Simulation summary

PET-MAD-S 1.6 (machine-learned potential) run on PbTe in Fm-3m, Sb substituting for Te, 1 in 16 finished: substitutional energy = 0.95 eV
PW91 run on cubic ordered Ba0.75Sr0.25S in Pm-3m, No. 221, substitutional Mg impurity at the Sr site (MgSr), 1 out of 4 (remark: doubtful: it includes the strain energy of another functional's geometry) finished: substitutional energy = 2.35 eV
PBEsol+D3(BJ) run on trigonal Ga2InSbAs2 in P3m1, No. 156, substitutional Zn impurity at the Ga site (ZnGa) (next to 1 As and 3 Sb), 1 out of 8 (remark: doubtful: it includes the strain energy of another functional's geometry) finished: substitutional energy = 0.46 eV
PET-OMAD-S (machine-learned potential) run on hexagonal AlTi4C2As in P-6m2, No. 187, substitutional Ga impurity at the Al site (GaAl), 1 out of 4 finished: substitutional energy = -0.27 eV